DFT results

We ran DFT (r2SCAN) on Cu at the coincidence interface of Rh(111) with N-terminated TiN(111) (most stable site, one solute atom per 1.00 nm², matched at 16:13 surface cells, rotated by 13.9°, TiN strained by -0.4% and -0.4%) (remark: an idealized interface, with no sites tried inside the TiN) and found that its shortest Cu-N distance from the solute is 2.22 angstrom, its shortest Cu-Rh distance from the solute is 2.56 angstrom, its Bader partial charge of the Cu impurity atom is 0.40 e and its atomic volume of the Cu solute (Voronoi) is 12.9 Å3.
We ran DFT (r2SCAN) on Cu at the coincidence interface of Ru(0001) with N-terminated TiN(111) (most stable site, one solute atom per 1.01 nm², matched at 16:13 surface cells, rotated by 13.9°, TiN strained by 0.3% and 0.3%) (remark: an idealized interface, with no sites tried inside the TiN) and found that its shortest Cu-N distance from the solute is 2.27 angstrom, its shortest Cu-Ru distance from the solute is 2.61 angstrom, its shortest Cu-Ti distance from the solute is 2.97 angstrom, its Bader partial charge of the Cu impurity atom is 0.34 e and its atomic volume of the Cu solute (Voronoi) is 12.9 Å3.